Simulation summary

We ran r2SCAN ΔSCF on non-crystalline In–Ga–Zn oxide with [In]:[Ga]:[Zn] = 4:2:3 (pristine, quenched model 1) (remark: such values missed their lab check; a learned potential made the glass) and found that its change in mean BE(O 1s) − mean BE(In 3d) vs. crystalline In<sub>2</sub>O<sub>3</sub> is -0.02 eV, its avg. O 1s − Ga 2p BE separation shift (sample minus β-Ga<sub>2</sub>O<sub>3</sub> crystal) is -0.37 eV and its change in mean BE(O 1s) − mean BE(Zn 2p) vs. crystalline ZnO is -0.28 eV.
When low-density amorphous InGaZnO<sub>4</sub> (5.53 g/cm³) (pristine, quenched model 3) is calculated with HSE06 ΔSCF on r2SCAN geometries (remark: such values missed their lab check; a learned potential made the glass), the change in mean BE(O 1s) − mean BE(In 3d) vs. crystalline In<sub>2</sub>O<sub>3</sub> is 0.17 eV, the avg. O 1s − Ga 2p BE separation shift (sample minus β-Ga<sub>2</sub>O<sub>3</sub> crystal) is -0.19 eV and the change in mean BE(O 1s) − mean BE(Zn 2p) vs. crystalline ZnO is -0.34 eV.
We ran LAK ΔSCF on r2SCAN geometries on amorphous In-Ga oxide (In:Ga = 3:1) (defect-free, quenched sample 3) (remark: such values missed their lab check; a learned potential made the glass) and found that its change in mean BE(O 1s) − mean BE(In 3d) vs. crystalline In<sub>2</sub>O<sub>3</sub> is -0.09 eV and its avg. O 1s − Ga 2p BE separation shift (sample minus β-Ga<sub>2</sub>O<sub>3</sub> crystal) is -0.33 eV.
We ran r2SCAN ΔSCF on non-crystalline In–Ga–Zn oxide with [In]:[Ga]:[Zn] = 5:1:6 (pristine, quenched model 4) (remark: such values missed their lab check; a learned potential made the glass) and found that its change in mean BE(O 1s) − mean BE(In 3d) vs. crystalline In<sub>2</sub>O<sub>3</sub> is -0.04 eV, its avg. O 1s − Ga 2p BE separation shift (sample minus β-Ga<sub>2</sub>O<sub>3</sub> crystal) is -0.49 eV and its change in mean BE(O 1s) − mean BE(Zn 2p) vs. crystalline ZnO is -0.50 eV.